DFT results

2H-WSe2 (P63/mmc), vacancy of Se next to a vacancy of Se, 2H polytype, at the measured lattice, charge 0, atom: W with 4 Se at 2.53 to 2.54 Å and 2 W at 2.80 Å, 2.3 Å from the defect
functional: PBEsol ΔSCF on r2SCAN geometries
remark: such values missed their lab check, which had only other elements
EB(W 4f) − EB(W 4f, perfect crystal): -0.03 eV